Calculated properties

ordered Ga0.5Al0.25In0.25As0.75Sb0.25 (space group Cm), -1% biaxial strain in the (100) plane by r²SCAN => volume 25.2 Å³ per atom
AuAsTe (space group Cm) by r2SCAN+D3(BJ) => volume 24.4 Å³ per atom
intermetallic V3Zn6Al2Ga (space group C2/m), at 2 GPa by HISS => volume 13.5 Å³ per atom
intermetallic La2OsPd (space group Amm2) by GGA-PBEsol (remark: doubtful: two programs disagree under PBEsol; without LO-TO splitting) => top optical phonon 139 cm⁻¹
intermetallic Ta8Pd (space group I4/mmm) by GGA-PBEsol => bulk modulus 212 GPa
intermetallic ScLa2Ga3 (space group P4/mmm) by AM05 (remark: without LO-TO splitting) => top optical phonon 193 cm⁻¹
RbLiZnSe2 (rubidium lithium zinc selenide) (space group I-4m2) by r2SCAN+D3(BJ)-ATM => static permittivity 9.0
InAl2Te3 (space group C2/m) by PET-OMat-S+D3(BJ) (machine-learned potential) (remark: without LO-TO splitting) => top optical phonon 408 cm⁻¹